Relaxed structures from a DFT study of In on Hf's site near the interface of amorphous HfO2 on amorphous InGaZn4O7

They can include metastable forms and reference structures, such as a clean host or a free molecule. Learned potentials proposed many of the starting structures, and made any amorphous part.

A periodic cell (Ga11Hf39In12O157Zn44, charge -1), relaxed in r2SCAN:
263
Lattice="11 0 0 0 11 0 0 0 26.5684" pbc="T T T"
O 4.383 8.626 0.174
O 10.951 7.122 0.545
O 2.946 6.495 0.688
In 1.448 2.508 0.85
O 9.721 9.498 0.85
O 6.777 8.965 0.911
Zn 7.346 7.102 1.108
Zn 0.173 10.769 1.051
O 6.177 5.543 1.321
Zn 5.901 1.791 1.423
O 1.287 4.475 1.484
Zn 2.856 8.367 1.485
O 5.166 10.98 1.523
O 1.853 9.955 1.567
In 7.996 10.508 1.575
O 10.852 1.566 2.028
Zn 4.431 6.021 1.979
Zn 3.329 0.065 2.165
Zn 10.162 7.927 2.165
O 7.801 1.438 2.306
O 2.619 1.862 2.482
Zn 5.543 9.138 2.496
O 5.395 3.236 2.579
O 8.895 4.12 2.688
Zn 6.918 4.361 2.705
Ga 9.297 2.356 2.783
O 8.426 7.256 2.78
O 4.253 7.799 2.901
Zn 1.474 5.176 3.226
O 3.456 5.418 3.621
O 0.116 6.509 3.646
O 7.055 9.957 3.572
Zn 0.985 1.839 3.72
In 3.735 3.212 3.744
O 10.26 9.179 3.9
O 3.996 10.59 4.015
In 9.039 5.717 4.125
Zn 5.799 0.237 4.376
O 1.717 3.527 4.45
O 9.961 1.876 4.522
Zn 8.216 8.708 4.475
O 7.084 4.881 4.631
Ga 3.628 7.042 4.623
O 2.196 8.353 4.587
Zn 10.147 10.937 4.734
Ga 0.403 7.96 4.756
O 5.034 2.063 5.034
O 1.27 0.298 5.098
Ga 2.746 10.035 5.171
Zn 6.37 3.361 5.492
O 8.269 7.2 5.672
O 5.055 7.381 5.734
Zn 1.049 4.702 5.926
O 10.046 4.966 5.86
Zn 9.565 3.073 6.113
Zn 6.526 6.139 6.112
O 8.895 10.369 6.105
O 2.391 6.098 6.274
O 6.021 10.844 6.372
Ga 1.176 1.365 6.643
O 0.08 7.926 6.559
O 7.776 2.418 6.73
Zn 4.68 1.292 6.766
Zn 5.376 8.988 6.763
Ga 7.7 0.496 6.941
O 0.468 3.016 6.93
O 5.339 4.502 6.887
O 3.324 9.51 6.88
In 9.459 6.582 7.333
O 2.849 1.142 7.389
Zn 10.234 9.567 7.386
Zn 3.709 5.31 7.515
Zn 1.993 7.67 7.541
O 0.04 0.356 7.688
O 7.613 5.536 7.968
In 6.571 3.658 8.433
O 6.355 8.356 8.368
O 5.231 2.016 8.492
Ga 2.672 10.474 8.458
Zn 0.643 3.883 8.736
O 10.674 5.559 8.723
O 1.404 9.139 8.742
O 7.693 0.276 8.75
O 9.41 8.394 8.759
O 2.601 4.173 8.899
O 3.482 6.927 8.861
Zn 3.313 2.38 9.204
Ga 0.217 0.928 9.441
Zn 4.644 8.373 9.484
In 6.732 6.469 9.617
O 4.184 10.262 9.597
Zn 5.736 0.564 9.651
O 2.026 0.791 9.811
O 10.675 2.602 9.834
In 7.734 9.359 9.82
O 5.329 4.911 10.035
In 10.982 8.949 10.318
Zn 8.288 1.357 10.444
O 7.359 3.118 10.41
O 10.062 10.889 10.376
In 3.259 5.553 10.485
Ga 10.302 5.912 10.467
O 8.443 6.11 10.861
O 6.051 7.993 10.88
O 4.075 2.106 11.009
O 0.583 7.092 11.033
O 6.921 10.993 11.094
Zn 5.553 3.371 11.375
O 8.972 8.867 11.533
In 3.278 10.975 11.534
Zn 8.422 4.255 11.638
O 10.419 4.534 11.713
Zn 10.785 2.613 11.801
O 1.5 9.782 11.779
O 2.286 4.581 12.092
O 3.673 6.93 12.132
O 9.092 1.599 12.326
Zn 2.017 8.001 12.288
Zn 9.455 10.631 12.281
Zn 2.752 2.663 12.415
Zn 8.323 7.349 12.523
O 4.733 9.762 12.544
Ga 5.157 7.956 12.618
Zn 6.375 10.834 12.934
O 1.023 1.79 13.001
Zn 0.498 5.42 13.108
O 5.112 4.041 13.176
O 3.763 1.001 13.393
O 6.589 7.029 13.399
O 8.179 4.105 13.558
Zn 3.433 5.134 13.65
O 6.547 1.671 13.757
O 9.577 6.573 13.823
O 1.282 7.066 13.825
Zn 1.029 10.838 13.771
Ga 8.297 2.287 13.914
Zn 6.488 5.088 13.965
O 10.172 10.016 13.976
Zn 10.624 8.124 14.34
O 7.077 9.663 14.337
O 2.919 3.201 14.43
O 2.365 9.556 14.35
Zn 4.159 10.278 14.534
Hf 4.803 2.263 14.671
O 10.909 4.194 14.653
O 4.595 8.157 14.694
Hf 1.121 2.621 15.038
O 9.408 1.546 15.21
Hf 2.555 7.828 15.341
Hf 9.297 5.247 15.365
O 3.093 5.837 15.447
Hf 8.658 10.403 15.415
Hf 6.539 7.84 15.502
O 1.102 0.731 15.618
O 7.283 5.876 15.603
O 8.6 8.281 15.875
O 4.674 0.664 15.977
O 5.087 3.787 16.039
O 0.606 8.371 16.106
O 8.209 3.735 16.227
O 7.364 0.709 16.357
O 1.807 3.396 16.81
O 5.427 6.586 17.003
O 6.014 9.132 17.006
Hf 3.384 4.697 17.111
O 9.871 6.12 17.094
O 3.021 8.816 17.082
In 1.561 10.388 17.129
O 9.515 10.195 17.153
Hf 8.733 2.046 17.259
Hf 6.619 4.713 17.373
Hf 10.057 8.138 17.404
Hf 5.832 0.118 17.595
O 10.242 3.628 18.053
Hf 4.522 7.921 18.164
O 2.162 0.962 18.277
O 3.024 6.3 18.337
O 10.272 1.19 18.359
O 7.272 2.931 18.356
O 4.891 4.292 18.493
Hf 0.945 2.424 18.575
O 0.334 9.448 18.622
O 7.697 5.819 18.729
O 7.575 0.387 18.832
O 4.736 9.897 18.911
O 8.815 8.552 18.991
O 5.132 1.511 19.186
O 2.347 3.889 19.244
Hf 9.577 5.145 19.191
O 0.342 6.896 19.375
Hf 9.408 10.601 19.387
O 5.628 7.428 19.838
Hf 4.203 3.241 20.076
Hf 1.861 5.711 20.134
Hf 7.221 1.991 20.285
Hf 7.658 7.672 20.335
O 8.649 3.664 20.405
Hf 1.036 8.759 20.37
O 2.388 10.302 20.524
Hf 4.343 10.974 20.505
O 0.656 2.058 20.584
O 10.957 4.701 20.742
O 2.737 7.596 20.689
O 8.992 1.107 20.771
O 8.963 6.386 20.987
O 10.861 10.342 21.012
O 5.905 3.408 21.109
O 3.349 1.669 21.18
O 3.62 5.044 21.207
O 8.315 9.517 21.272
O 6.178 0.493 21.364
Hf 9.985 2.712 21.566
Hf 4.678 7.371 21.674
Hf 1.585 0.703 21.808
O 4.692 9.451 21.863
O 10.941 7.992 22.071
O 6.682 7.988 22.189
O 1.416 5.944 22.336
Hf 10.234 5.872 22.48
O 7.868 2.506 22.666
O 5.76 5.872 22.659
Hf 6.564 10.047 22.699
Hf 9.843 9.871 22.786
O 10.845 1.129 22.944
O 1.785 3.309 23.015
Hf 6.568 4.056 22.968
O 1.686 9.722 22.974
O 10.316 3.915 23.203
Hf 3.015 4.724 23.166
O 3.571 7.254 23.379
Hf 1.538 7.729 23.449
O 8.286 5.468 23.472
O 4.653 3.483 23.643
O 8.263 10.876 23.555
O 2.351 1.012 23.767
O 8.818 8.261 23.778
Hf 7.101 7.07 24.101
O 5.719 0.589 24.212
Hf 0.559 2.469 24.47
O 10.971 6.714 24.48
O 6.017 8.875 24.518
Hf 7.762 1.498 24.654
O 10.793 9.65 24.678
Hf 4.057 1.885 24.844
Zn 9.149 4.128 24.904
O 2.489 5.662 24.909
O 7.185 3.563 24.973
Hf 1.832 10.437 24.966
O 9.55 2.086 25.103
O 5.589 6.115 25.276
O 2.156 8.424 25.275
Hf 3.909 7.177 25.496
O 2.402 2.882 25.613
Hf 9.853 8.1 25.618
O 3.656 0.018 25.748
O 10.996 4.096 25.748
O 8.19 7.004 25.914
O 0.813 0.859 26.05
Hf 5.55 10.179 26.061
O 7.276 0.382 26.314
Zn 5.905 4.394 26.262
O 5.114 2.592 26.372
Hf 1.093 5.643 26.415

A periodic cell (Ga11Hf39In12O157Zn44, charge -1), relaxed in r2SCAN:
263
Lattice="11 0 0 0 11 0 0 0 26.5684" pbc="T T T"
O 4.384 8.604 0.157
O 10.948 7.097 0.558
O 2.949 6.466 0.671
In 1.448 2.498 0.845
O 6.778 8.949 0.905
O 9.714 9.477 0.869
Zn 7.341 7.086 1.107
Zn 0.157 10.76 1.051
O 6.173 5.528 1.319
Zn 5.906 1.772 1.414
O 1.287 4.462 1.479
Zn 2.853 8.349 1.46
O 1.852 9.942 1.524
O 5.166 10.96 1.521
In 7.99 10.493 1.582
O 10.851 1.552 2.029
Zn 4.428 6.007 1.969
Zn 3.324 0.048 2.15
Zn 10.165 7.915 2.174
O 7.799 1.421 2.321
O 2.621 1.848 2.472
Zn 5.539 9.123 2.491
O 5.405 3.215 2.577
O 8.9 4.109 2.68
Zn 6.924 4.348 2.696
Ga 9.297 2.344 2.782
O 8.425 7.243 2.777
O 4.244 7.787 2.885
Zn 1.477 5.168 3.217
O 3.458 5.405 3.612
O 0.12 6.502 3.646
O 7.047 9.94 3.57
Zn 0.987 1.831 3.711
In 3.738 3.199 3.731
O 10.261 9.171 3.901
O 3.995 10.581 4.004
In 9.043 5.705 4.116
Zn 5.797 0.231 4.366
O 1.722 3.516 4.44
O 9.965 1.871 4.521
Zn 8.216 8.697 4.464
O 7.09 4.876 4.619
Ga 3.625 7.034 4.61
O 2.197 8.35 4.57
Zn 10.151 10.932 4.728
Ga 0.408 7.954 4.754
O 5.035 2.054 5.026
O 1.273 0.29 5.086
Ga 2.747 10.028 5.162
Zn 6.373 3.354 5.47
O 8.275 7.195 5.662
O 5.056 7.374 5.717
Zn 1.052 4.698 5.909
O 10.051 4.963 5.853
Zn 9.571 3.07 6.106
Zn 6.532 6.137 6.099
O 8.899 10.37 6.099
O 2.393 6.099 6.25
O 6.022 10.84 6.366
Ga 1.187 1.364 6.626
O 0.095 7.932 6.558
O 7.778 2.417 6.72
Zn 5.373 8.981 6.748
Zn 4.69 1.293 6.763
Ga 7.701 0.495 6.93
O 0.475 3.013 6.916
O 5.348 4.496 6.863
O 3.317 9.495 6.873
In 9.464 6.588 7.321
O 2.858 1.131 7.372
Zn 10.237 9.572 7.379
Zn 3.72 5.311 7.473
Zn 2.002 7.68 7.532
O 0.058 0.353 7.678
O 7.617 5.542 7.957
In 6.583 3.663 8.409
O 6.354 8.352 8.351
O 5.238 2.019 8.492
Ga 2.68 10.475 8.452
O 7.7 0.279 8.741
Zn 0.654 3.895 8.712
O 10.673 5.56 8.708
O 9.413 8.394 8.74
O 3.492 6.926 8.832
O 1.422 9.14 8.76
O 2.617 4.159 8.86
Zn 3.327 2.372 9.201
Ga 0.235 0.948 9.424
Zn 4.65 8.372 9.474
Zn 5.746 0.561 9.645
In 6.741 6.473 9.612
O 4.196 10.264 9.584
O 2.043 0.804 9.801
O 10.684 2.62 9.811
In 7.727 9.355 9.796
O 5.345 4.902 9.996
In 10.98 8.967 10.317
Zn 8.285 1.368 10.417
O 7.382 3.135 10.387
In 3.285 5.528 10.43
Ga 10.293 5.932 10.445
O 10.094 10.897 10.354
O 8.443 6.131 10.862
O 6.065 8.009 10.87
O 4.095 2.094 11.021
O 0.59 7.106 10.988
O 6.927 10.995 11.093
Zn 5.588 3.368 11.343
O 8.966 8.871 11.486
In 3.307 10.995 11.528
Zn 8.426 4.283 11.638
O 10.427 4.573 11.709
Zn 10.793 2.65 11.774
O 1.576 9.788 11.832
O 2.304 4.592 12.047
O 3.733 6.897 12.072
Zn 2.09 7.976 12.138
Zn 9.432 10.645 12.23
O 9.101 1.62 12.276
Zn 2.771 2.679 12.399
Zn 8.306 7.402 12.544
Ga 5.167 7.964 12.617
O 4.721 9.763 12.554
Zn 6.397 10.774 12.944
O 1.038 1.866 12.977
O 5.162 4.02 13.129
Zn 0.542 5.47 13.067
O 3.713 0.957 13.448
O 6.564 7.01 13.407
O 8.19 4.107 13.554
Zn 3.516 5.168 13.553
O 1.386 7.124 13.696
O 6.557 1.613 13.765
O 10.229 9.988 13.841
Zn 1.019 10.957 13.801
Ga 8.289 2.278 13.856
O 9.549 6.675 13.869
Zn 6.493 5.072 13.985
Zn 10.762 8.138 14.316
O 7.206 9.571 14.259
O 3.005 3.25 14.393
O 10.925 4.307 14.639
Zn 4.065 10.256 14.584
Hf 4.829 2.231 14.666
O 4.553 8.222 14.675
O 2.169 9.691 14.776
Hf 1.195 2.787 15.015
O 9.307 1.499 15.168
Hf 9.293 5.303 15.374
O 3.159 5.809 15.366
Hf 2.51 7.746 15.396
Hf 8.787 10.293 15.377
Hf 6.517 7.839 15.516
O 1.031 0.975 15.611
O 7.266 5.891 15.619
O 4.795 0.677 15.999
O 5.16 3.775 15.994
O 0.608 7.641 16.103
O 8.47 8.327 16.121
O 8.227 3.758 16.211
O 10.355 9.884 16.519
O 7.578 0.408 16.568
O 1.857 3.449 16.837
O 5.345 6.518 17.008
O 5.871 9.072 17.005
In 1.413 10.389 16.966
Hf 3.449 4.714 17.051
Hf 8.773 2.057 17.195
O 9.75 6.009 17.201
O 2.889 8.724 17.176
Hf 6.615 4.678 17.369
Hf 10.15 8.036 17.458
Hf 5.863 0.042 17.66
O 10.22 3.498 18.071
O 2.088 0.859 18.22
Hf 4.457 7.903 18.178
O 10.163 0.989 18.273
O 7.251 2.806 18.296
O 2.987 6.207 18.337
O 4.881 4.217 18.471
Hf 0.933 2.345 18.551
O 0.245 9.401 18.713
O 7.631 5.767 18.778
O 8.726 8.631 18.902
O 4.709 9.864 18.949
O 7.472 0.216 19.03
O 5.109 1.47 19.219
Hf 9.528 5.088 19.194
O 2.284 3.784 19.33
O 0.314 6.851 19.344
Hf 9.373 10.569 19.558
O 5.616 7.406 19.83
Hf 4.174 3.203 20.072
Hf 1.842 5.664 20.103
Hf 7.184 1.938 20.285
Hf 7.645 7.67 20.282
O 8.61 3.606 20.382
Hf 1.044 8.744 20.395
O 0.587 1.982 20.546
Hf 4.33 10.946 20.544
O 2.747 7.559 20.636
O 2.375 10.285 20.571
O 8.963 1.089 20.838
O 10.909 4.662 20.751
O 8.969 6.391 20.936
O 5.886 3.375 21.109
O 10.865 10.326 21.088
O 3.321 1.645 21.189
O 3.609 5.022 21.201
O 8.341 9.483 21.296
O 6.139 0.492 21.439
Hf 9.964 2.711 21.581
Hf 4.673 7.336 21.662
Hf 1.562 0.697 21.831
O 4.692 9.413 21.88
O 10.938 7.96 22.085
O 6.69 7.954 22.164
O 1.402 5.919 22.319
Hf 10.214 5.867 22.459
O 7.87 2.504 22.69
O 5.742 5.851 22.669
Hf 6.566 10.008 22.711
Hf 9.855 9.844 22.854
O 10.827 1.132 22.966
O 1.754 3.259 22.978
Hf 6.541 4.03 22.959
O 1.647 9.693 23.016
Hf 2.98 4.681 23.144
O 10.304 3.912 23.216
O 8.276 5.459 23.435
O 3.564 7.253 23.372
Hf 1.533 7.689 23.47
O 4.629 3.454 23.635
O 8.257 10.857 23.571
O 2.343 0.981 23.786
O 8.815 8.239 23.796
Hf 7.093 7.041 24.091
O 5.71 0.566 24.243
Hf 0.541 2.457 24.479
O 10.96 6.693 24.494
O 6.026 8.855 24.513
Hf 7.755 1.489 24.66
O 10.769 9.645 24.739
Hf 4.048 1.862 24.85
Zn 9.134 4.122 24.901
O 2.467 5.654 24.876
O 7.173 3.559 24.974
Hf 1.825 10.411 24.998
O 9.537 2.075 25.123
O 5.586 6.096 25.274
O 2.14 8.393 25.295
Hf 3.907 7.154 25.482
O 2.392 2.886 25.599
Hf 9.839 8.066 25.642
O 3.648 0.002 25.768
O 10.982 4.084 25.755
O 8.183 6.957 25.913
O 0.807 0.856 26.058
Hf 5.55 10.166 26.06
O 7.271 0.379 26.329
Zn 5.897 4.379 26.264
O 5.098 2.582 26.378
Hf 1.088 5.627 26.405

A periodic cell (Ga11Hf39In12O157Zn44, charge +1), relaxed in r2SCAN:
263
Lattice="11 0 0 0 11 0 0 0 26.5684" pbc="T T T"
O 4.374 8.617 0.173
O 10.947 7.118 0.546
O 2.941 6.481 0.681
O 9.719 9.497 0.842
In 1.466 2.494 0.853
O 6.771 8.969 0.916
Zn 0.178 10.765 1.049
Zn 7.339 7.106 1.111
O 6.174 5.547 1.317
Zn 5.898 1.792 1.435
O 1.29 4.459 1.49
Zn 2.853 8.359 1.49
O 5.16 10.979 1.533
O 1.848 9.946 1.577
In 7.995 10.509 1.574
O 10.859 1.557 2.02
Zn 4.426 6.008 1.978
Zn 3.323 0.051 2.183
Zn 10.172 7.929 2.17
O 7.801 1.438 2.302
O 2.625 1.854 2.486
Zn 5.542 9.136 2.51
O 5.397 3.243 2.581
O 8.904 4.12 2.666
Zn 6.929 4.362 2.691
Ga 9.303 2.356 2.764
O 8.43 7.254 2.777
O 4.254 7.791 2.894
Zn 1.473 5.163 3.235
O 3.452 5.412 3.621
O 0.117 6.502 3.649
O 7.057 9.954 3.575
Zn 0.985 1.833 3.72
In 3.737 3.208 3.744
O 10.259 9.167 3.901
O 4.003 10.572 4.028
In 9.055 5.702 4.111
Zn 5.803 0.234 4.378
Zn 8.21 8.67 4.429
O 9.961 1.875 4.507
O 1.722 3.513 4.461
O 7.102 4.877 4.619
Ga 3.631 7.041 4.606
O 2.195 8.341 4.581
Zn 10.142 10.935 4.699
Ga 0.405 7.95 4.762
O 5.041 2.052 5.029
O 1.268 0.288 5.098
Ga 2.737 10.022 5.169
Zn 6.372 3.359 5.461
O 8.282 7.193 5.665
O 5.05 7.368 5.731
Zn 1.052 4.676 5.932
O 10.056 4.953 5.859
Zn 9.566 3.062 6.093
Zn 6.538 6.138 6.087
O 8.909 10.405 6.101
O 2.377 6.085 6.278
O 6.02 10.841 6.389
Ga 1.182 1.34 6.647
O 0.092 7.933 6.572
O 7.775 2.421 6.735
Zn 5.378 8.983 6.733
Zn 4.68 1.299 6.762
Ga 7.7 0.505 6.931
O 0.45 2.979 6.945
O 5.361 4.496 6.87
O 3.299 9.481 6.884
In 9.474 6.56 7.314
Zn 10.195 9.563 7.347
O 2.859 1.128 7.398
Zn 3.725 5.298 7.463
Zn 2.003 7.658 7.537
O 0.124 0.28 7.732
O 7.637 5.523 7.969
O 6.36 8.338 8.346
In 6.604 3.646 8.399
O 5.246 2.017 8.5
Ga 2.676 10.45 8.457
O 7.728 0.269 8.749
Zn 0.647 3.865 8.733
O 10.668 5.537 8.735
O 9.403 8.387 8.74
O 3.51 6.887 8.85
O 2.61 4.142 8.871
O 1.491 9.064 8.853
Zn 3.329 2.357 9.187
Zn 4.642 8.354 9.432
Ga 0.26 0.911 9.464
Zn 5.796 0.531 9.583
In 6.736 6.452 9.599
O 4.234 10.256 9.562
O 2.067 0.766 9.83
In 7.71 9.336 9.79
O 10.739 2.583 9.893
O 5.356 4.883 10.02
In 10.93 8.915 10.271
Zn 8.302 1.364 10.433
O 7.388 3.114 10.403
In 3.3 5.479 10.429
O 10.124 10.866 10.411
Ga 10.267 5.881 10.466
O 8.421 6.098 10.887
O 6.058 7.995 10.857
O 4.052 2.13 11.035
O 0.528 7.088 11.059
O 6.935 10.996 11.1
Zn 5.585 3.346 11.336
In 3.385 0.015 11.479
O 8.931 8.844 11.498
Zn 8.413 4.248 11.66
O 10.418 4.536 11.751
Zn 10.807 2.612 11.857
O 1.633 9.802 11.866
O 2.284 4.579 12.083
O 3.716 6.879 12.093
Zn 2.077 7.949 12.081
Zn 9.348 10.609 12.235
O 9.109 1.601 12.324
Zn 2.758 2.66 12.464
Zn 8.261 7.362 12.535
Ga 5.16 7.977 12.557
O 4.713 9.773 12.557
Zn 6.375 10.808 12.943
Zn 0.565 5.517 13.03
O 5.152 4.008 13.14
O 0.999 1.802 13.185
O 3.756 1.01 13.436
O 6.501 7.016 13.432
Zn 3.527 5.179 13.545
Zn 1.034 10.807 13.503
O 8.198 4.109 13.592
O 1.354 7.214 13.718
O 6.597 1.625 13.817
Ga 8.333 2.28 13.916
O 9.527 6.661 13.862
O 10.206 10.009 13.877
Zn 6.472 5.063 14.024
Zn 10.683 8.137 14.322
O 7.145 9.583 14.262
O 2.97 3.259 14.454
Zn 4.042 10.347 14.612
Hf 4.861 2.283 14.678
O -0.001 4.369 14.654
O 4.48 8.316 14.691
O 2.095 9.93 14.888
Hf 1.172 2.861 15.088
O 9.434 1.541 15.217
O 3.139 5.876 15.342
Hf 2.557 7.794 15.323
Hf 9.264 5.279 15.35
Hf 8.724 10.344 15.352
Hf 6.492 7.864 15.504
O 7.269 5.912 15.633
O 4.762 0.737 16.017
O 5.185 3.841 15.98
O 0.593 7.947 16.129
O 8.444 8.345 16.066
O 8.23 3.738 16.234
O 0.892 1.304 16.434
O 7.503 0.525 16.465
O 10.128 10.032 16.685
O 1.872 3.618 16.856
In 1.246 10.05 16.905
O 5.306 6.542 16.983
O 5.885 9.107 17.002
Hf 3.491 4.828 17.067
O 9.767 6.048 17.131
O 2.921 8.702 17.139
Hf 8.718 2.027 17.257
Hf 6.636 4.702 17.392
O 1.943 0.997 17.477
Hf 10.018 8.043 17.468
Hf 5.839 0.092 17.652
O 10.253 3.607 18.067
Hf 4.473 7.931 18.186
O 7.245 2.889 18.337
O 10.145 1.101 18.397
O 2.995 6.26 18.387
Hf 0.818 2.489 18.506
O 4.889 4.263 18.477
O 0.238 9.382 18.717
O 7.658 5.839 18.759
O 7.517 0.346 18.937
O 8.673 8.668 18.898
O 4.693 9.908 18.931
O 5.057 1.501 19.179
Hf 9.543 5.182 19.24
O 2.257 3.799 19.347
O 0.24 6.819 19.331
Hf 9.355 10.601 19.576
O 5.608 7.441 19.842
Hf 4.17 3.264 20.09
Hf 1.809 5.685 20.139
Hf 7.199 2.003 20.325
Hf 7.625 7.712 20.326
O 8.639 3.644 20.375
Hf 1.052 8.801 20.432
O 2.337 10.409 20.414
O 0.6 2.009 20.485
Hf 4.338 10.982 20.545
O 2.708 7.603 20.676
O 10.914 4.677 20.773
O 8.951 1.112 20.87
O 8.948 6.419 20.968
O 5.882 3.419 21.115
O 10.858 10.373 21.083
O 3.33 1.684 21.175
O 3.593 5.056 21.209
O 8.34 9.514 21.268
O 6.151 0.516 21.402
Hf 9.983 2.742 21.586
Hf 4.66 7.367 21.682
Hf 1.564 0.748 21.82
O 4.65 9.461 21.883
O 10.928 7.995 22.071
O 6.663 8.024 22.182
O 1.386 5.941 22.33
Hf 10.193 5.9 22.512
O 5.763 5.893 22.64
O 7.85 2.544 22.667
Hf 9.829 9.87 22.84
Hf 6.515 10.07 22.752
O 10.837 1.177 22.945
O 1.7 9.717 22.922
O 1.734 3.274 22.961
Hf 6.535 4.072 22.984
O 10.286 3.939 23.223
Hf 2.956 4.702 23.162
O 3.556 7.244 23.375
O 8.266 5.489 23.466
Hf 1.528 7.725 23.455
O 4.618 3.493 23.641
O 8.241 10.887 23.559
O 2.365 1.006 23.758
O 8.809 8.27 23.785
Hf 7.082 7.083 24.104
O 5.702 0.586 24.215
Hf 0.533 2.483 24.49
O 10.947 6.722 24.473
O 6.002 8.884 24.527
Hf 7.747 1.511 24.671
O 10.808 9.644 24.677
Hf 4.051 1.892 24.857
Zn 9.126 4.141 24.925
O 2.45 5.668 24.892
O 7.173 3.574 24.981
Hf 1.843 10.443 24.953
O 9.536 2.083 25.112
O 5.58 6.111 25.26
O 2.16 8.433 25.263
Hf 3.895 7.167 25.497
O 2.385 2.905 25.593
Hf 9.842 8.099 25.638
O 3.644 0.028 25.764
O 10.969 4.103 25.755
O 8.181 7.006 25.912
O 0.818 0.858 26.038
Hf 5.533 10.179 26.089
O 7.265 0.386 26.314
Zn 5.896 4.399 26.275
O 5.109 2.594 26.378
Hf 1.086 5.63 26.432
